{"formula": "LaBiO₂Se", "sg": "P2₁/m, monoclinic", "xc": "hybrid DFT (HSE06)", "average nearest-neighbor distance around Se (CN = 11) [angstrom]": 3.375}